MgV3Si2O8 (space group Cmcm), (010)-oriented surface by r²SCAN+U (remark: may be polar) => surface energy 1.66 J/m2
triclinic BiTaO4, (010)-oriented surface by DFT-r2SCAN => surface energy 0.67 J/m2
PtHg (space group P4/mmm), (201)-oriented surface by DFT-r2SCAN => surface energy 0.86 J/m2
Mn2CoGa (space group P42/mnm), (221)-oriented surface by DFT-r2SCAN => surface energy 1.63 J/m2
AgZnGaSe3 (space group Cm), (010)-oriented surface by r²SCAN+rVV10 => surface energy 0.43 J/m2
Na2SrSnSe4 (space group I-42m), (110)-oriented surface by r²SCAN+rVV10 => surface energy 0.37 J/m2
ZrNb3Fe8 (space group P3m1), (01-11)-oriented surface by DFT-PBEsol => surface energy 3.07 J/m2
inverse Heusler Mn2NiSn, (210)-oriented surface by DFT-r2SCAN => surface energy 1.16 J/m2
LiAl2O4 (space group Fd-3m), (311)-oriented surface by DFT-r2SCAN => surface energy 1.09 J/m2
Th4AuBi2As (space group P4/mmm), (201)-oriented surface by r²SCAN+rVV10 => surface energy 1.02 J/m2
Ni12Ga7GeAs4 (space group Pm), (230)-oriented surface, treated as non-magnetic by DFT-r2SCAN => surface energy 1.54 J/m2
CeMnFeB6 (space group Imm2), (110)-oriented surface by DFT-r2SCAN => surface energy 2.33 J/m2
TeO2 (space group Pnma), (011)-oriented surface by r²SCAN+rVV10 (remark: perhaps lowered by a distortion) => surface energy 0.40 J/m2
Ni5P4 (space group P3m1), (11-21)-oriented surface, treated as non-magnetic by DFT-r2SCAN => surface energy 0.85 J/m2
LiTlBr4 (space group P21/c), (10-3)-oriented surface by r²SCAN+rVV10 => surface energy 0.17 J/m2
MoMn2B4 (space group Immm), (150)-oriented surface by DFT-r2SCAN => surface energy 2.25 J/m2
rock-salt SnSe, (210)-oriented surface by r²SCAN+rVV10 (remark: perhaps lowered by a distortion) => surface energy 0.34 J/m2
ZnAlCrO4 (space group Imma), (013) surface by r²SCAN+U (remark: may be polar) => surface energy 1.99 J/m2
NaCu2VO4 (space group I-42m), (101)-oriented surface by r²SCAN+U+rVV10 => surface energy 0.69 J/m2
Co3Ni4Pt (space group P-6m2), (0001)-oriented surface by DFT-r2SCAN => surface energy 2.06 J/m2
Zn4P2S (space group P42/nmc), (116)-oriented surface by r²SCAN+rVV10 => surface energy 0.74 J/m2
Mg3Co2 (space group P4132), (310) surface by DFT-r2SCAN => surface energy 1.15 J/m2
HfHO (space group P-4m2), (103)-oriented surface by DFT-r2SCAN => surface energy 1.52 J/m2
Hf5MnSb3 (space group P63/mcm), (11-20)-oriented surface by DFT-r2SCAN => surface energy 1.26 J/m2